Crystal & Space group & System & Method & Remark & Result \\
\hline
GaSeCl & P3m1 & bands: hse06, direction: fastest, kelvin: 300, field: 100, length: 50 & ensemble Monte Carlo (on r2SCAN's valleys corrected by HSE06) & - & average electron velocity over the first 50 nm at 100 kV/cm 1.83 10⁷ cm/s; electron mobility parallel to the electric field (Monte Carlo) 240 cm² V⁻¹ s⁻¹ \\
CaGa2AlON3 & P63mc & temperature: 300 & DFT (r2SCAN) & - & maximum directional lattice thermal conductivity at 300 K from the Boltzmann transport equation with r2SCAN 55.77 W/(m K); κ$_{L}$ (avg., isotopically pure, 300 K, r2SCAN-BTE) 49.25 W/(m K); 4ph scattering rate Γ$_{4ph}$ normalised by the total rate for heat-carrying modes at 300 K (BTE with r2SCAN force constants) 3.0 %; Λ$_{50}$ at 300 K (phonon BTE, r2SCAN) 69.3 nm; κ$_{L}$ along a at 300 K (BTE, r2SCAN) 55.77 W/(m K); lattice contribution to the thermal conductivity along b at 300 K (Boltzmann transport, r2SCAN meta-GGA) 55.77 W/(m K) \\
Y$_{4}$C$_{3}$ & I-43d & bands: hse06, direction: fastest, kelvin: 300, field: 100, length: 50 & ensemble Monte Carlo (on r2SCAN's valleys corrected by HSE06) & with imaginary phonons left out & electron peak velocity v$_{peak}$ 1.23 10⁷ cm/s; field strength at which the electron drift velocity rises to 90% of its maximum 85 kV/cm; drop in electron drift velocity from its peak to its value at twice the peak field 17 %; drift velocity of electrons in an electric field of 100 kV/cm 1.17 10⁷ cm/s; mean electron energy ⟨E⟩ (F = 100 kV/cm) 0.106 eV; average electron velocity over the first 50 nm at 100 kV/cm 1.13 10⁷ cm/s \\
MgAlIrS$_{4}$ & Imma & - & DFT (r2SCAN) & - & ρ 4.73 g/cm³; formation energy ΔE$_{cp}$ relative to the most competing phases 7 meV atom⁻¹; cohesive energy 4.58 eV/atom \\